Calculated properties

According to GGA-PBEsol, La2Ru6InSi3 (space group Pmm2) (+1.5% uniaxial strain along [001]) (remark: doubtful) has an E(ε) − E(0) of 1.062 meV per atom.
At the MACE-MPA-0 (machine-learned potential) level, Mg2CeCu9 (space group P63/mmc) (ε_biax = -2% in the (11-20) plane) shows an E(ε) − E(0) of 6.071 meV per atom and an average in-plane stress (σxx + σyy)/2 (tensile > 0) of -3.305 GPa.
At the GGA-PBEsol level, famatinite (Cu3SbS4) ((001)-plane biaxial strain: +1.5%, cell clamped out of plane) shows an E(ε) − E(0) of 4.147 meV per atom and an average in-plane stress (σxx + σyy)/2 (tensile > 0) of 2.430 GPa.
According to PET-OMat-S (machine-learned potential), Fe4CoPt2Ni (space group Amm2) (under +3.6% shear between [001] and [010]) has an E(ε) − E(0) of 5.991 meV per atom and a shear stress τ of 4.505 GPa.
According to MACE-MPA-0 (machine-learned potential), 10H-ZnS ((0001)-plane biaxial strain: +1.6%, cell clamped out of plane) has an E(ε) − E(0) of 5.344 meV per atom and an average in-plane stress (σxx + σyy)/2 (tensile > 0) of 2.536 GPa.
At the PET-MAD-S 1.6 (machine-learned potential) level, CSi3 (space group P-4m2) (+2.25% shear strain between [100] and [001]) shows an E(ε) − E(0) of 2.679 meV per atom and a shear stress τ of 2.578 GPa.
At the PET-MAD-S 1.6 (machine-learned potential) level, MgO (space group R-3m) (+1.5% biaxial strain in the (0001) plane, other dimensions held) shows an E(ε) − E(0) of 5.353 meV per atom and an average in-plane stress (σxx + σyy)/2 (tensile > 0) of 5.899 GPa.
According to GGA-PBE, SnSi3Ge4 (space group P-43m) (+2% biaxial strain in the (001) plane, other dimensions held) has an E(ε) − E(0) of 8.559 meV per atom and an average in-plane stress (σxx + σyy)/2 (tensile > 0) of 2.610 GPa.